DFT results

According to LDA, Ta2VC3 (Immm) (+1.5% (100) biaxial strain, out-of-plane dimension fixed) (remark: doubtful) has an elastic strain energy of 10.33 meV atom⁻¹. According to PET-OMat-S (machine-learned potential), a two-dimensional structure of Ge2PBr (uniaxial strain of -2.4% parallel to the shortest primitive vector) has an elastic strain energy of 3.076 meV atom⁻¹ and a uniaxial membrane stress (negative in compression) of -1.926 N/m. At the PBE level, HfZrO4 (P-4m2) ((001)-plane biaxial strain: -3%) shows an elastic strain energy of 36.42 meV atom⁻¹ and a ⟨σ∥⟩ (tension positive) of -17.79 GPa. According to MEAM (force field), Fe6Co (C2/m) (uniaxial strain ∥ [001]: -0.5%) has an elastic strain energy of 0.281 meV atom⁻¹ and a longitudinal stress in uniaxial tension (+) or compression (−) of -1.548 GPa. According to SevenNet-l3i5 (machine-learned potential), HfZrSi2O8 (I-4m2) ((001)-plane biaxial strain: +4.5%) has an elastic strain energy of 41.91 meV atom⁻¹ and a ⟨σ∥⟩ (tension positive) of 11.97 GPa. According to MACE-MPA-0 (machine-learned potential), Zn2Cd2SeTe3 (R3m) ((0001)-plane biaxial strain: -2.4%) has an elastic strain energy of 9.405 meV atom⁻¹ and a ⟨σ∥⟩ (tension positive) of -2.054 GPa. According to PBEsol, InAlPSb (R3m) (+1.2% biaxial strain in the (0001) plane) has an elastic strain energy of 2.526 meV atom⁻¹ and a ⟨σ∥⟩ (tension positive) of 1.271 GPa. According to PBEsol, MgSiO3 (C2/m) (+1% biaxial strain in the (001) plane) has an elastic strain energy of 1.320 meV atom⁻¹ and a ⟨σ∥⟩ (tension positive) of 2.525 GPa. According to MEAM (force field), hcp Al ((0001)-plane biaxial strain: -1.6%) has an elastic strain energy of 4.257 meV atom⁻¹ and a ⟨σ∥⟩ (tension positive) of -2.659 GPa. According to PET-OMAD-S (machine-learned potential), Ga3N2P (P3m1) ((0001)-plane biaxial strain: +1.2%) has an elastic strain energy of 3.033 meV atom⁻¹ and a ⟨σ∥⟩ (tension positive) of 2.873 GPa. According to r²SCAN+D4, Al3NPAs (P3m1) (uniaxial strain ∥ [0001]: +1.2%) has an elastic strain energy of 1.681 meV atom⁻¹ and a longitudinal stress in uniaxial tension (+) or compression (−) of 2.593 GPa. At the PET-OMAD-S (machine-learned potential) level, tetragonal GeS2 (I-42d) ((110)-plane biaxial strain: -1.5%) shows an elastic strain energy of 1.458 meV atom⁻¹ and a ⟨σ∥⟩ (tension positive) of -0.612 GPa. According to PBE, InGa2AlO6 (R3) ((0001)-plane biaxial strain: -1%) has an elastic strain energy of 3.028 meV atom⁻¹ and a ⟨σ∥⟩ (tension positive) of -4.381 GPa. At the PBEsol level, Al3P2As (P3m1) (+6.75% shear strain between [1-100] and [11-20]) shows an elastic strain energy of 14.45 meV atom⁻¹ and a τ_shear of 3.223 GPa. According to PET-OMAD-S (machine-learned potential), Pd ((001)-plane biaxial strain: -1%) has an elastic strain energy of 0.789 meV atom⁻¹ and a ⟨σ∥⟩ (tension positive) of -0.878 GPa. At the PET-OMAD-S (machine-learned potential) level, InAlN2 (P3m1) ((0001)-plane biaxial strain: +1%) shows an elastic strain energy of 2.594 meV atom⁻¹ and a ⟨σ∥⟩ (tension positive) of 3.128 GPa. According to WC, a two-dimensional structure of MoS2 (in-plane εxx = εyy = -2.4%) has an elastic strain energy of 19.43 meV atom⁻¹ and a mean in-plane 2D stress (positive = tensile) of -4.556 N/m. According to SevenNet-0+D3(BJ) (machine-learned potential), InP (uniaxial strain ∥ [110]: -1%) has an elastic strain energy of 0.603 meV atom⁻¹ and a longitudinal stress in uniaxial tension (+) or compression (−) of -0.756 GPa. According to PET-OMAD-S+D3(BJ) (machine-learned potential), orthorhombic KNbO3 (uniaxial strain ∥ [100]: -1%) has an elastic strain energy of 1.338 meV atom⁻¹ and a longitudinal stress in uniaxial tension (+) or compression (−) of -3.283 GPa. At the MACE-MPA-0 (machine-learned potential) level, a sheet of Ge2P2Te (-2.4% biaxial strain in its plane) shows an elastic strain energy of 16.09 meV atom⁻¹ and a mean in-plane 2D stress (positive = tensile) of -4.858 N/m. At the SevenNet-l3i5 (machine-learned potential) level, CrVO4 (Cmmm) (uniaxial strain ∥ [001]: -1%) shows an elastic strain energy of 0.827 meV atom⁻¹ and a longitudinal stress in uniaxial tension (+) or compression (−) of -2.610 GPa. According to SevenNet-0 (machine-learned potential), Zn4Sn2SiGeN8 (P1) ((001)-plane biaxial strain: -1%) has an elastic strain energy of 2.084 meV atom⁻¹ and a ⟨σ∥⟩ (tension positive) of -2.672 GPa. According to SevenNet-0 (machine-learned potential), Pd3Ni5 (Pm) ((001)-plane biaxial strain: -1.2%) has an elastic strain energy of 1.792 meV atom⁻¹ and a ⟨σ∥⟩ (tension positive) of -2.097 GPa. According to PBE+D3(BJ), CaMgCd2Cl8 (P2/m) (shear strain of +1.12% between the [010] and [100] directions) has an elastic strain energy of 0.163 meV atom⁻¹ and a τ_shear of 0.187 GPa.